- RbKH2In2B2P4O18 (space group P1): DFT-PBE avg. distance from Rb to its 10 NNs 3.059 Å